| Formula | Space group | Case | Method | Cell parameter a [Å] | Lattice parameter c [Å] | Average of the 4 shortest interatomic distances from the doping site [Å] | Volume change per atom [%] |
|---|---|---|---|---|---|---|---|
| gallium aluminum nitride (GaAl$_{3}$N$_{4}$) | P3m1, #156 | carbon dopant on a nitrogen site (C$_{\mathrm{N}}$) (site 1 of 4), 1 in 16 | DFT (LDA) | 3.111 | 10.10 | 1.940 | 1.117 |